We ran r²SCAN, of the electrons alone, at long wavelengths on SrPr2Sc2O7 [I4/mmm] and found that its refractive index is 2.088 and its birefringence is 0.025.

We ran r²SCAN, of the electrons alone, at long wavelengths on Ga$_2$Li$_2$KCs$_3$F$_{12}$ [P$\bar{4}$m2, #115] and found that its refractive index is 1.497 and its birefringence is 0.002.

When lithium lutetium oxide (LiLuO$_2$) [Pnma, #62] is calculated with r²SCAN, of the electrons alone, the refractive index is 1.899 and the birefringence is 0.113.

When erbium scandium oxide (ErSc$_3$O$_6$) [Ibca, #73] is calculated with r²SCAN, of the electrons alone, at long wavelengths, the refractive index is 2.033 and the birefringence is 0.012.

We ran r²SCAN, of the electrons alone on sodium niobium oxide (NaNbO$_3$) [R3m, #160] and found that its refractive index is 2.188 and its birefringence is 0.086.

When beryllium vanadium oxide (BeV$_2$O$_6$) [C222, #21] is calculated with PBE, of the electrons alone, the refractive index is 2.137 and the birefringence is 0.304.

We ran r²SCAN, of the electrons alone, at long wavelengths on ZrTiGeO6 [P312] and found that its refractive index is 2.260 and its birefringence is 0.083.

We ran r²SCAN, of the electrons alone, at long wavelengths on orthorhombic perovskite ScYO$_3$ and found that its refractive index is 2.085 and its birefringence is 0.054.

In experiments on Sn2P2S6 (Pc), the refractive index is 2.8 (single crystal, at 1313 nm). When Sn$_2$P$_2$S$_6$ [Pc, #7] is calculated with r²SCAN, of the electrons alone, at long wavelengths, the refractive index is 2.554 and the birefringence is 0.169.

When potassium scandium osmium oxide (KScOsO$_6$) [F$\bar{4}$3m, #216] is calculated with r²SCAN, of the electrons alone, at long wavelengths, the refractive index is 2.485 and the birefringence is 0.000.

We ran r²SCAN, of the electrons alone, at long wavelengths on Cs2CuPSe4 [C2] and found that its refractive index is 2.167 and its birefringence is 0.294.

When sodium copper tin sulfide (Na$_3$CuSn$_2$S$_6$) [P6$_3$, #173] is calculated with r²SCAN, of the electrons alone, at long wavelengths, the refractive index is 2.544 and the birefringence is 0.568.